Formula	Space group	System	Method	Result
Al2Cu3ScSe8Si	P-4	-	TASK	CBM effective mass 1.27 mₑ
TaMo3Se8	Pm	sheet, 1 layer	r²SCAN+rVV10	cleavage energy E_cl 0.40 J m⁻²
FeIr2Rh(100)	I4/mmm	5.7 Å thin film	r2SCAN meta-GGA	D(E) averaged from about 0.2 eV below to about 0.2 eV above E_F 1.118 states/eV per atom; spin polarization near E_F -15.61 %; largest atomic spin magnetic moment 3.395 μB
Mg2Zn2S3Te	Cm	(010) surface, 10.0 Å film	r²SCAN+rVV10	surface formation energy 0.52 J m⁻²
CGaTa2 MAX phase	P6_3/mmc	indium at the gallium position (In_Ga), on 1 of 8 sublattice sites	HSE06 hybrid DFT	D(E) averaged from about 0.4 eV below to about 0.4 eV above E_F 0.291 states/eV per atom
Pd9Ti2Y	P4/mmm	neutral titanium-on-palladium antisite defect (Ti_Pd) (site 2 of 4), 24-site supercell	r2SCAN meta-GGA	average nearest-neighbor outward relaxation at the defect site 0.011 Å; greatest distance moved by any host atom 0.088 Å
zinc sulfide (ZnS)	P3m1	hafnium at the zinc position (Hf_Zn) (site 2 of 8), on 1 of 24 sublattice sites	r2SCAN meta-GGA	cell length a 3.828 Å; lattice parameter c 25.02 Å; avg. dopant–NN distance (4 neighbors) 2.483 Å; change in average atomic volume 1.345 %
N3ScY2	Immm	-	r2SCAN meta-GGA	mean atomic volume 13.6 Å³ per atom
NiO2Te	R-3m	neutral tellurium-on-nickel antisite defect (Te_Ni), 32-site supercell	PBEsol+DMFT	maximum long-time d-shell magnetic moment in the paramagnetic phase 1.871 μB; highest instantaneous on-site magnetic moment of the d electrons 1.909 μB
As2Ga6PSb3	C2	-	PBE0-1/3	energy relative to the composition-weighted average of Ga6PAs5 and Ga6PSb5 in their C2 forms 32.84 meV per atom
CuRh4Sc3(10-10)	R-3m	3.8 Å thin film	rev-vdW-DF2	D(E) averaged from about 0.2 eV below to about 0.2 eV above E_F 0.642 states/eV per atom
arsenic triselenide (As2Se3)	P-3m1	2D form, 1L nanosheet	HSE06+D3	average distance from each atom to its closest neighbor 2.632 Å; thickness between the outermost atoms 6.382 Å; cell length a 3.739 Å